Relaxed structures from a DFT study of the reaction B(CH3)3(g) → B(CH3)2* + CH3* (dissociative adsorption) at the two atoms of one dimer (bare C and bare C) on otherwise H-covered diamond(001)-2×1

They can include metastable forms and reference structures, such as a clean host or a free molecule. Learned potentials proposed many of the starting structures, and made any amorphous part.

A slab (BC115H39), relaxed in r2SCAN+rVV10 with the first 48 atoms held:
155
Lattice="10.0618 0 0 0 10.0618 0 0 0 22.5" pbc="T T F"
H 0 2.59 6
H 2.515 2.59 6
H 5.031 2.59 6
H 7.546 2.59 6
H 0 4.957 6
H 2.515 4.957 6
H 5.031 4.957 6
H 7.546 4.957 6
H 0 7.62 6
H 2.515 7.62 6
H 5.031 7.62 6
H 7.546 7.62 6
H 0 9.988 6
H 2.515 9.988 6
H 5.031 9.988 6
H 7.546 9.988 6
C 0 2.973 7.01
C 2.515 2.973 7.01
C 5.031 2.973 7.01
C 7.546 2.973 7.01
C 0 4.573 7.01
C 2.515 4.573 7.01
C 5.031 4.573 7.01
C 7.546 4.573 7.01
C 0 8.004 7.01
C 2.515 8.004 7.01
C 5.031 8.004 7.01
C 7.546 8.004 7.01
C 0 9.604 7.01
C 2.515 9.604 7.01
C 5.031 9.604 7.01
C 7.546 9.604 7.01
C 1.258 0 7.785
C 3.773 0 7.785
C 6.289 0 7.785
C 8.804 0 7.785
C 1.258 2.515 7.785
C 3.773 2.515 7.785
C 6.289 2.515 7.785
C 8.804 2.515 7.785
C 1.258 5.031 7.785
C 3.773 5.031 7.785
C 6.289 5.031 7.785
C 8.804 5.031 7.785
C 1.258 7.546 7.785
C 3.773 7.546 7.785
C 6.289 7.546 7.785
C 8.804 7.546 7.785
C 1.265 1.258 8.624
C 3.764 1.256 8.619
C 6.298 1.256 8.619
C 8.797 1.258 8.624
C 1.265 6.288 8.624
C 3.764 6.291 8.619
C 6.298 6.291 8.619
C 8.797 6.288 8.624
C 1.268 3.773 8.785
C 3.762 3.773 8.783
C 6.299 3.773 8.783
C 8.794 3.773 8.785
C 1.267 8.804 8.783
C 3.763 8.804 8.782
C 6.299 8.804 8.782
C 8.795 8.804 8.783
C 5.031 1.248 9.485
C 0 1.258 9.499
C 0 6.288 9.499
C 5.031 6.298 9.485
C 2.516 1.257 9.601
C 7.546 1.258 9.602
C 0 3.773 9.589
C 5.031 3.773 9.584
C 2.516 6.289 9.601
C 7.546 6.289 9.601
C 0 8.804 9.587
C 5.031 8.804 9.585
C 2.517 3.773 9.693
C 7.545 3.773 9.694
C 2.515 8.804 9.687
C 7.547 8.804 9.687
C 0 0.015 10.394
C 5.031 0.013 10.39
C 0 2.501 10.395
C 5.03 2.478 10.373
C 0 5.046 10.395
C 5.03 5.069 10.373
C 0 7.531 10.394
C 5.031 7.534 10.39
C 2.515 0.012 10.573
C 7.546 0.012 10.574
C 2.514 2.503 10.582
C 7.548 2.503 10.583
C 2.514 5.044 10.582
C 7.547 5.043 10.583
C 2.515 7.535 10.573
C 7.546 7.534 10.574
C 1.169 0.014 11.384
C 3.863 0.012 11.381
C 6.199 0.012 11.383
C 8.893 0.014 11.385
C 1.168 2.501 11.386
C 3.861 2.487 11.396
C 6.2 2.487 11.397
C 8.895 2.501 11.387
C 1.168 5.045 11.386
C 8.896 5.045 11.387
C 3.86 5.059 11.396
C 6.2 5.059 11.397
C 1.169 7.532 11.384
C 3.863 7.535 11.381
C 6.199 7.535 11.383
C 8.894 7.532 11.385
C 4.335 3.773 12.055
C 5.722 3.773 12.052
C 4.221 1.245 12.216
C 5.838 1.245 12.217
C 0.812 1.257 12.21
C 9.251 1.257 12.21
C 0.815 3.773 12.184
C 9.251 3.773 12.185
C 0.812 6.289 12.21
C 4.22 6.302 12.216
C 5.838 6.301 12.217
C 9.251 6.289 12.211
C 0.813 8.804 12.181
C 4.217 8.804 12.177
C 5.843 8.804 12.178
C 9.249 8.804 12.181
H 3.786 1.242 13.217
H 6.272 1.245 13.221
H 1.248 1.257 13.214
H 8.815 1.259 13.215
H 1.247 3.773 13.19
H 8.827 3.773 13.193
H 1.248 6.289 13.214
H 3.786 6.304 13.217
H 6.272 6.302 13.221
H 8.815 6.288 13.215
H 1.238 8.804 13.19
H 3.793 8.804 13.186
H 6.267 8.804 13.187
H 8.825 8.804 13.191
H 6.913 3.798 14.387
H 4.97 1.56 15.336
H 3.415 2.432 15.402
H 3.393 5.088 15.396
H 4.929 5.993 15.359
C 6.763 3.793 15.478
B 5.205 3.777 15.639
C 4.443 2.412 15.772
C 4.416 5.125 15.778
H 7.274 2.902 15.852
H 7.257 4.69 15.859
H 4.376 2.204 16.851
H 4.33 5.318 16.858

A slab (BC115H39), relaxed in r2SCAN+rVV10 with the first 48 atoms held:
155
Lattice="10.0618 0 0 0 10.0618 0 0 0 22.5" pbc="T T F"
H 0 2.59 6
H 2.515 2.59 6
H 5.031 2.59 6
H 7.546 2.59 6
H 0 4.957 6
H 2.515 4.957 6
H 5.031 4.957 6
H 7.546 4.957 6
H 0 7.62 6
H 2.515 7.62 6
H 5.031 7.62 6
H 7.546 7.62 6
H 0 9.988 6
H 2.515 9.988 6
H 5.031 9.988 6
H 7.546 9.988 6
C 0 2.973 7.01
C 2.515 2.973 7.01
C 5.031 2.973 7.01
C 7.546 2.973 7.01
C 0 4.573 7.01
C 2.515 4.573 7.01
C 5.031 4.573 7.01
C 7.546 4.573 7.01
C 0 8.004 7.01
C 2.515 8.004 7.01
C 5.031 8.004 7.01
C 7.546 8.004 7.01
C 0 9.604 7.01
C 2.515 9.604 7.01
C 5.031 9.604 7.01
C 7.546 9.604 7.01
C 1.258 0 7.785
C 3.773 0 7.785
C 6.289 0 7.785
C 8.804 0 7.785
C 1.258 2.515 7.785
C 3.773 2.515 7.785
C 6.289 2.515 7.785
C 8.804 2.515 7.785
C 1.258 5.031 7.785
C 3.773 5.031 7.785
C 6.289 5.031 7.785
C 8.804 5.031 7.785
C 1.258 7.546 7.785
C 3.773 7.546 7.785
C 6.289 7.546 7.785
C 8.804 7.546 7.785
C 1.265 1.258 8.624
C 3.764 1.256 8.619
C 6.298 1.256 8.619
C 8.797 1.258 8.624
C 1.265 6.288 8.624
C 3.764 6.29 8.619
C 6.298 6.29 8.618
C 8.797 6.288 8.624
C 1.268 3.773 8.785
C 3.763 3.773 8.784
C 6.299 3.773 8.783
C 8.794 3.773 8.785
C 1.267 8.804 8.783
C 3.763 8.804 8.782
C 6.299 8.804 8.782
C 8.795 8.804 8.782
C 5.031 1.249 9.485
C 0 1.258 9.499
C 0 6.288 9.499
C 5.031 6.298 9.485
C 2.516 1.258 9.602
C 7.546 1.257 9.601
C 0 3.773 9.589
C 5.031 3.773 9.585
C 2.516 6.289 9.601
C 7.546 6.289 9.601
C 0 8.804 9.587
C 5.031 8.804 9.585
C 2.517 3.773 9.694
C 7.545 3.773 9.693
C 2.515 8.804 9.687
C 7.547 8.804 9.686
C 0 0.015 10.394
C 5.031 0.013 10.389
C 0 2.501 10.395
C 5.031 2.478 10.374
C 0 5.046 10.395
C 5.031 5.068 10.373
C 0 7.531 10.394
C 5.031 7.534 10.389
C 2.515 0.012 10.574
C 7.546 0.012 10.573
C 2.514 2.503 10.584
C 7.548 2.503 10.582
C 2.515 5.043 10.583
C 7.548 5.044 10.582
C 2.515 7.534 10.574
C 7.546 7.534 10.573
C 1.168 0.014 11.385
C 3.863 0.012 11.382
C 6.199 0.011 11.38
C 8.893 0.014 11.384
C 1.166 2.501 11.387
C 3.862 2.488 11.4
C 6.202 2.487 11.397
C 8.895 2.501 11.386
C 1.167 5.045 11.387
C 8.895 5.045 11.386
C 3.862 5.059 11.398
C 6.201 5.06 11.396
C 1.168 7.532 11.384
C 3.863 7.535 11.382
C 6.199 7.535 11.38
C 8.893 7.532 11.384
C 4.339 3.774 12.055
C 5.727 3.774 12.056
C 4.225 1.244 12.218
C 5.842 1.243 12.215
C 0.811 1.257 12.21
C 9.25 1.257 12.21
C 0.812 3.773 12.185
C 9.247 3.773 12.184
C 0.811 6.289 12.21
C 4.223 6.301 12.216
C 5.841 6.302 12.215
C 9.25 6.289 12.21
C 0.813 8.804 12.181
C 4.219 8.804 12.177
C 5.845 8.804 12.176
C 9.249 8.804 12.181
H 3.794 1.24 13.222
H 6.278 1.236 13.215
H 1.246 1.256 13.215
H 8.814 1.257 13.214
H 1.239 3.774 13.191
H 8.816 3.773 13.191
H 1.246 6.289 13.214
H 3.788 6.302 13.219
H 6.276 6.306 13.216
H 8.815 6.289 13.214
H 1.236 8.804 13.19
H 3.795 8.804 13.186
H 6.27 8.804 13.185
H 8.824 8.804 13.19
H 2.895 2.947 14.789
H 2.731 4.708 15.004
H 6.615 2.714 15.06
H 5.182 1.693 15.32
H 4.946 6.159 15.291
C 3.229 3.808 15.372
B 4.792 3.915 15.482
H 6.526 5.35 15.455
C 5.674 2.622 15.611
C 5.47 5.31 15.734
H 2.854 3.641 16.393
H 5.967 2.518 16.665
H 5.441 5.474 16.822

A slab (BC115H39), relaxed in r2SCAN+rVV10 with the first 48 atoms held:
155
Lattice="10.0618 0 0 0 10.0618 0 0 0 22.5" pbc="T T F"
H 0 2.59 6
H 2.515 2.59 6
H 5.031 2.59 6
H 7.546 2.59 6
H 0 4.957 6
H 2.515 4.957 6
H 5.031 4.957 6
H 7.546 4.957 6
H 0 7.62 6
H 2.515 7.62 6
H 5.031 7.62 6
H 7.546 7.62 6
H 0 9.988 6
H 2.515 9.988 6
H 5.031 9.988 6
H 7.546 9.988 6
C 0 2.973 7.01
C 2.515 2.973 7.01
C 5.031 2.973 7.01
C 7.546 2.973 7.01
C 0 4.573 7.01
C 2.515 4.573 7.01
C 5.031 4.573 7.01
C 7.546 4.573 7.01
C 0 8.004 7.01
C 2.515 8.004 7.01
C 5.031 8.004 7.01
C 7.546 8.004 7.01
C 0 9.604 7.01
C 2.515 9.604 7.01
C 5.031 9.604 7.01
C 7.546 9.604 7.01
C 1.258 0 7.785
C 3.773 0 7.785
C 6.289 0 7.785
C 8.804 0 7.785
C 1.258 2.515 7.785
C 3.773 2.515 7.785
C 6.289 2.515 7.785
C 8.804 2.515 7.785
C 1.258 5.031 7.785
C 3.773 5.031 7.785
C 6.289 5.031 7.785
C 8.804 5.031 7.785
C 1.258 7.546 7.785
C 3.773 7.546 7.785
C 6.289 7.546 7.785
C 8.804 7.546 7.785
C 1.265 1.258 8.624
C 3.764 1.256 8.619
C 6.298 1.256 8.619
C 8.797 1.258 8.624
C 1.265 6.288 8.624
C 3.764 6.29 8.619
C 6.298 6.29 8.619
C 8.796 6.288 8.624
C 1.268 3.773 8.785
C 3.762 3.773 8.783
C 6.299 3.773 8.784
C 8.794 3.773 8.785
C 1.267 8.804 8.782
C 3.763 8.804 8.782
C 6.299 8.804 8.782
C 8.795 8.804 8.783
C 5.031 1.249 9.485
C 0 1.258 9.499
C 0 6.288 9.499
C 5.031 6.297 9.485
C 2.516 1.257 9.601
C 7.546 1.257 9.602
C 0 3.773 9.589
C 5.031 3.773 9.585
C 2.516 6.289 9.601
C 7.546 6.289 9.602
C 0 8.804 9.587
C 5.031 8.804 9.584
C 2.517 3.773 9.693
C 7.545 3.773 9.694
C 2.515 8.804 9.686
C 7.547 8.804 9.687
C 0 0.015 10.394
C 5.031 0.013 10.389
C 0 2.501 10.395
C 5.03 2.479 10.374
C 0 5.046 10.395
C 5.03 5.068 10.374
C 0 7.532 10.394
C 5.031 7.534 10.389
C 2.515 0.012 10.572
C 7.546 0.012 10.574
C 2.514 2.503 10.582
C 7.547 2.503 10.584
C 2.514 5.044 10.582
C 7.547 5.043 10.584
C 2.515 7.535 10.572
C 7.546 7.534 10.574
C 1.169 0.014 11.384
C 3.863 0.011 11.379
C 6.198 0.011 11.382
C 8.894 0.014 11.385
C 1.167 2.501 11.386
C 3.86 2.487 11.397
C 6.2 2.487 11.399
C 8.895 2.501 11.387
C 1.167 5.045 11.386
C 8.895 5.045 11.387
C 3.86 5.06 11.397
C 6.2 5.059 11.399
C 1.169 7.532 11.384
C 3.863 7.535 11.379
C 6.198 7.535 11.382
C 8.894 7.532 11.385
C 4.334 3.773 12.057
C 5.722 3.773 12.055
C 4.22 1.243 12.214
C 5.837 1.244 12.217
C 0.812 1.257 12.21
C 9.251 1.257 12.21
C 0.814 3.773 12.184
C 9.25 3.773 12.185
C 0.812 6.289 12.21
C 4.22 6.303 12.214
C 5.837 6.302 12.217
C 9.251 6.289 12.21
C 0.813 8.804 12.181
C 4.217 8.804 12.176
C 5.843 8.804 12.177
C 9.249 8.804 12.181
H 3.785 1.238 13.215
H 6.27 1.241 13.22
H 1.249 1.258 13.214
H 8.816 1.258 13.215
H 1.246 3.773 13.19
H 8.822 3.773 13.191
H 1.248 6.289 13.214
H 3.785 6.308 13.215
H 6.27 6.305 13.22
H 8.816 6.289 13.215
H 1.238 8.804 13.19
H 3.793 8.804 13.184
H 6.266 8.804 13.186
H 8.826 8.804 13.19
H 7.19 2.883 14.866
H 7.189 4.662 14.865
H 4.945 1.531 15.294
H 3.415 2.442 15.257
C 6.777 3.772 15.346
H 3.414 5.098 15.254
H 4.943 6.011 15.294
B 5.21 3.771 15.457
C 4.431 2.421 15.661
C 4.429 5.121 15.66
H 7.166 3.773 16.376
H 4.313 2.287 16.747
H 4.308 5.254 16.745
